First-principles data

one H atom on free-standing monolayer 1H-WS2 with two S vacancies, one in each face and as close as they can be (at the transition state for passing through) was studied in r²SCAN+rVV10, where its highest harmonic wavenumber of the guest with the sheet frozen equals 1943 cm^-1, its harmonic wavenumber ν̃ of the 2nd highest guest mode (rigid membrane) equals 1769 cm^-1 and its 3rd-highest guest vibrational wavenumber in the frozen-sheet harmonic approximation, imaginary as negative equals -836 cm^-1.
one S atom on a free-standing h-BN sheet, one layer thick, with a 21.8° tilt boundary of pentagonal and heptagonal rings containing B–B bonds (TS geometry for translocation, relaxed defect not the same on both sides, one termed the upper side) was studied in r²SCAN+rVV10 (remark: bonds of the sheet break open), where its highest harmonic wavenumber of the guest with the sheet frozen equals 545 cm^-1, its harmonic wavenumber ν̃ of the 2nd highest guest mode (rigid membrane) equals 528 cm^-1 and its 3rd-highest guest vibrational wavenumber in the frozen-sheet harmonic approximation, imaginary as negative equals -116 cm^-1.